Calculated properties

HISS gives InGa3NAs3 (Cm) an E_mix (ref. Ga4NAs3 and In4NAs3, both Cm) of 61.50 meV/atom.